## SnPt2O6 [C2/m], sheet, 1 layer
r2SCAN+D3(BJ)-ATM results
calculated lowest direct band-gap energy E<sub>dir</sub>: 2.442 eV

## Na<sub>3</sub>Sr<sub>2</sub>CaSb<sub>2</sub>Bi(010) surface [Amm2], 7.0 Å film
AM05 results
calculated lowest direct band-gap energy E<sub>dir</sub>: 0.413 eV

## Rb<sub>3</sub>AuI<sub>2</sub> [I4/mmm]
DFT (PBEsol) results
calculated lowest direct band-gap energy E<sub>dir</sub>: 2.991 eV

## TiO<sub>2</sub>-II(110) surface [Pbcn], 7.0 Å film
hybrid DFT (HSE06) results
calculated lowest direct band-gap energy E<sub>dir</sub>: 4.668 eV
experiment: bulk TiO2 (anatase, I41/amd): smallest direct gap = 3.5 eV